{"formula": "tetragonal PZT 50/50", "sg": "#107", "xc": "DFT (r2SCAN)", "average volume per atom [Å3/atom]": 14}
{"formula": "InGaBiBr", "sg": "P63mc", "xc": "vdW-DF-cx", "average volume per atom [Å3/atom]": 34}